First-principles data

Compound & Case & Theory & Remark & Result \\
\hline
C in place of Si at the Σ3 (112)[1$\bar{1}$0] symmetric tilt boundary of CaF2-structure CoSi$_2$ & one solute atom per 1.04 nm² & RPBE & not checked against measurements & energy change on moving the solute from a substitutional site in bulk CoSi$_2$ to the most stable segregation site -0.68 eV \\
Si substituting for Co at the coincidence interface of Si-terminated CoSi2(111) with N-terminated WC-type TaN(0001) & substituting for Co 1.4 Å from the interface plane, one antisite atom per 0.86 nm², matched at 7:12 surface cells, rotated by 10.9°, TaN strained by -2.2% and -2.2% & r²SCAN & not checked against measurements; an idealized interface, with no sites tried inside the TaN; a lower structure may exist; the clean interface may be only metastable & energy of the segregated solute minus that of the solute on a substitutional site in bulk CoSi$_2$ 0.04 eV \\